Task: estimate the ωB97M-V//ωB97X-D3(BJ) result for the gas-phase ion-pair formation e⁻ + ScEt2(OH) → ScEt2⁺ (rearranged) + OH⁻ + e⁻ (remark: not checked against measurements).
Answer: 0 K thermochemical limit for the reaction 9.23 eV

Q: What does r²SCAN-D4//ωB97X-D3(BJ) give for the gas-phase dissociative electron attachment e⁻ + MgPh2 → MgPh⁻ + Ph (remark: not checked against measurements)?
A: The 0 K thermochemical limit for the reaction is 1.73 eV.

Q: What does B2GP-PLYP-D3(BJ)//ωB97X-D3(BJ) give for the gas-phase dissociative electron attachment e⁻ + Mo(C2Me2)(CO)5 → Mo(CO)5⁻ + MeC≡CMe (C2Me2: 2-butyne) (remark: not checked against measurements)?
A: The 0 K thermochemical limit for the reaction is -0.74 eV.

Q: What does CCSD(T)//ωB97X-D3(BJ) give for the gas-phase dissociative ionization e⁻ + SiPhCl2 → SiCl2⁺ + Ph + 2 e⁻ (remark: not checked against measurements)?
A: The 0 K thermochemical limit for the reaction is 12.11 eV.

Task: estimate the B2GP-PLYP-D3(BJ)//ωB97X-D3(BJ) result for the gas-phase ion-pair formation e⁻ + BCl2(hfac) → BCl2⁺ + hfac⁻ + e⁻ (hfac: hexafluoroacetylacetonato) (remark: not checked against measurements).
Answer: 0 K thermochemical limit for the reaction 8.71 eV

Q: What does ωB97M-V//ωB97X-D3(BJ) give for the gas-phase dissociative electron attachment e⁻ + La(iPr-fmd)3 → La(iPr-fmd)2 + iPr-fmd⁻ (iPr-fmd: N,N'-diisopropylformamidinato) (remark: not checked against measurements)?
A: The 0 K thermochemical limit for the reaction is 3.16 eV.

Task: estimate the ωB97M-V//ωB97X-D3(BJ) result for the gas-phase dissociative electron attachment e⁻ + V(NtBu)Br3 → VBr3 + NtBu⁻ (remark: not checked against measurements; the double hybrid and the other functionals disagree).
Answer: 0 K thermochemical limit for the reaction 3.23 eV

Q: What does ωB97M-V//ωB97X-D3(BJ) give for the gas-phase ion-pair formation e⁻ + Zr(OMe)4(NHMe2) → Zr(OMe)3(NHMe2)⁺ + OCH3⁻ + e⁻ (remark: not checked against measurements)?
A: The 0 K thermochemical limit for the reaction is 7.50 eV.

Q: What does r²SCAN-D4//ωB97X-D3(BJ) give for the gas-phase ion-pair formation e⁻ + NbO(OH)(OiPr)2 → NbO(OiPr)2⁺ + OH⁻ + e⁻ (remark: not checked against measurements)?
A: The 0 K thermochemical limit for the reaction is 10.20 eV.

Task: estimate the ωB97M-V//ωB97X-D3(BJ) result for the gas-phase dissociative electron attachment e⁻ + YCl2(NEt2) → YCl(NEt2)⁻ (rearranged) + Cl (remark: not checked against measurements).
Answer: 0 K thermochemical limit for the reaction 4.45 eV

Task: estimate the ωB97M-V//ωB97X-D3(BJ) result for Mo(CO)₅⁻ formation by DEA to Mo(CO)₅·THF with loss of THF in the gas phase (thf: tetrahydrofuran) (remark: not checked against measurements).
Answer: 0 K thermochemical limit for the reaction -0.70 eV

Q: What does PBE0-D3(BJ)//ωB97X-D3(BJ) give for gas-phase negative ion formation via e⁻ + Nb(CF₃)Cl₄ → Nb(CF₃)Cl₃ + Cl⁻ (remark: not checked against measurements)?
A: The 0 K thermochemical limit for the reaction is -0.43 eV.

Task: estimate the CCSD(T)//ωB97X-D3(BJ) result for the gas-phase DI channel e⁻ + Zn(SiCl₃)Cl → 2e⁻ + Zn(SiCl₃)⁺ + Cl (remark: not checked against measurements).
Answer: 0 K thermochemical limit for the reaction 11.79 eV

Task: estimate the PBE0-D3(BJ)//ωB97X-D3(BJ) result for the gas-phase ion-pair formation e⁻ + ZnH(NMe2) → ZnH⁻ + NMe2⁺ (rearranged) + e⁻ (remark: not checked against measurements).
Answer: 0 K thermochemical limit for the reaction 7.92 eV

Q: What does B2GP-PLYP-D3(BJ)//ωB97X-D3(BJ) give for the gas-phase dissociative ionization e⁻ + TiH(vinyl)3 → TiH(vinyl)2⁺ + C2H3 + 2 e⁻ (remark: not checked against measurements)?
A: The 0 K thermochemical limit for the reaction is 9.64 eV.

Q: What does CCSD(T)//ωB97X-D3(BJ) give for the gas-phase dissociative ionization e⁻ + AlF3(PMe3) → AlF2(PMe3) + F⁺ + 2 e⁻ (remark: not checked against measurements)?
A: The 0 K thermochemical limit for the reaction is 24.47 eV.

Q: What does PBE0-D3(BJ)//ωB97X-D3(BJ) give for the gas-phase dissociative electron attachment e⁻ + VCl3(NHtBu) → VCl3 + NHtBu⁻ (remark: not checked against measurements)?
A: The 0 K thermochemical limit for the reaction is 2.26 eV.

Task: estimate the PBE0-D3(BJ)//ωB97X-D3(BJ) result for the gas-phase dissociative ionization e⁻ + Sb(OH)(OiPr)2 → Sb(OiPr)2⁺ + OH + 2 e⁻ (remark: not checked against measurements).
Answer: 0 K thermochemical limit for the reaction 10.39 eV

Q: What does PBE0-D3(BJ)//ωB97X-D3(BJ) give for the gas-phase dissociative electron attachment e⁻ + BCl2(hfac) → BCl(hfac)⁻ + Cl (hfac: hexafluoroacetylacetonato) (remark: not checked against measurements)?
A: The 0 K thermochemical limit for the reaction is 0.51 eV.

Task: estimate the r²SCAN-D4//ωB97X-D3(BJ) result for the gas-phase ion-pair formation e⁻ + Ir(NMe2)2 → Ir(NMe2)⁻ + NMe2⁺ (rearranged) + e⁻ (remark: not checked against measurements).
Answer: 0 K thermochemical limit for the reaction 8.54 eV

Task: estimate the r²SCAN-D4//ωB97X-D3(BJ) result for the gas-phase dissociative ionization e⁻ + Mg(SMe)2 → Mg(SMe) + SMe⁺ (rearranged) + 2 e⁻ (remark: not checked against measurements).
Answer: 0 K thermochemical limit for the reaction 11.02 eV

Task: estimate the CCSD(T)//ωB97X-D3(BJ) result for the gas-phase ion-pair formation e⁻ + BMe2(SiMe3) → BMe2⁺ + SiMe3⁻ + e⁻ (remark: not checked against measurements).
Answer: 0 K thermochemical limit for the reaction 8.81 eV

Q: What does B2GP-PLYP-D3(BJ)//ωB97X-D3(BJ) give for the gas-phase dissociative ionization e⁻ + Cu(nacnac)(CNMe) → Cu(nacnac) + CNMe⁺ + 2 e⁻ (CNMe: methyl isocyanide, nacnac: N,N'-dimethyl-2,4-pentanediiminato) (remark: not checked against measurements)?
A: The 0 K thermochemical limit for the reaction is 12.89 eV.

Q: What does CCSD(T)//ωB97X-D3(BJ) give for the gas-phase dissociative ionization e⁻ + AlMe(SMe) → AlMe + SMe⁺ (rearranged) + 2 e⁻ (remark: not checked against measurements)?
A: The 0 K thermochemical limit for the reaction is 10.16 eV.

Q: What does B2GP-PLYP-D3(BJ)//ωB97X-D3(BJ) give for heterolytic Cl⁻ loss from the isolated WCl₅(pyridine) complex under electron impact, yielding WCl₄(pyridine)⁺ with the electron scattered (py: pyridine) (remark: not checked against measurements)?
A: The 0 K thermochemical limit for the reaction is 6.52 eV.

Q: What does B2GP-PLYP-D3(BJ)//ωB97X-D3(BJ) give for the gas-phase dissociative ionization e⁻ + Pt(NH2)(acac) → Pt(acac) + NH2⁺ + 2 e⁻ (acac: acetylacetonato) (remark: not checked against measurements)?
A: The 0 K thermochemical limit for the reaction is 14.75 eV.

Task: estimate the B2GP-PLYP-D3(BJ)//ωB97X-D3(BJ) result for the gas-phase dissociative ionization e⁻ + P(NH2)(NHtBu)2 → P(NHtBu)2⁺ + NH2 + 2 e⁻ (remark: not checked against measurements).
Answer: 0 K thermochemical limit for the reaction 8.45 eV

Q: What does r²SCAN-D4//ωB97X-D3(BJ) give for the gas-phase dissociative ionization e⁻ + MnCp(C2Me2)(CO) → MnCp(CO) + MeC≡CMe⁺ + 2 e⁻ (C2Me2: 2-butyne) (remark: not checked against measurements; a ground state's spin is unsure)?
A: The 0 K thermochemical limit for the reaction is 10.49 eV.

Task: estimate the r²SCAN-D4//ωB97X-D3(BJ) result for the gas-phase dissociative electron attachment e⁻ + MnCp(CO)2(NCMe) → Mn(CO)2(NCMe) + Cp⁻ (NCMe: acetonitrile) (remark: not checked against measurements; the double hybrid and the other functionals disagree).
Answer: 0 K thermochemical limit for the reaction 2.39 eV

Q: What does PBE0-D3(BJ)//ωB97X-D3(BJ) give for the gas-phase dissociative electron attachment e⁻ + Zr(SiH3)(NMe2)3 → Zr(SiH3)(NMe2)2⁻ + NMe2 (remark: not checked against measurements)?
A: The 0 K thermochemical limit for the reaction is 3.27 eV.

Task: estimate the CCSD(T)//ωB97X-D3(BJ) result for the gas-phase dissociative ionization e⁻ + GaBr3(NHMe2) → GaBr3⁺ + HNMe2 + 2 e⁻ (remark: not checked against measurements).
Answer: 0 K thermochemical limit for the reaction 12.09 eV

Q: What does B2GP-PLYP-D3(BJ)//ωB97X-D3(BJ) give for the capture of a free electron by vapor-phase Fe(CO)₄(PF₃) with dissociation to Fe(CO)₄⁻ + PF₃ (remark: not checked against measurements; the double hybrid and the other functionals disagree; spin-contaminated)?
A: The 0 K thermochemical limit for the reaction is 1.34 eV.